The etch step (*Si)2(*SiH)SiH + Br2(g) → (*Si)2SiHBr + *SiHBr (Br2 breaking the Si-Si dimer bond) on Si(100)(2×1)-H, one H atop each dimer atom (1.18 nm² slab cell) was studied in transition-state theory on ωB97M-V//r²SCAN+rVV10 (remark: r2SCAN+rVV10 missed its lab check on barriers; a lower path may exist), where its lg(r/s⁻¹) per free surface site at 25 °C, starting from the gas at a pressure of 1 Torr equals -8.1, its lg(r/s⁻¹) per free surface site at 250 °C, starting from the gas at a pressure of 1 Torr equals -3.6, its lg(r/s⁻¹) per free surface site at 600 °C, starting from the gas at a pressure of 1 Torr equals -1.1, its log10 of the unimolecular rate constant in s⁻¹ at 25 °C, adsorbed state to transition state equals -0.7 and its log10 of the unimolecular rate constant in s⁻¹ at 250 °C, adsorbed state to transition state equals 5.0.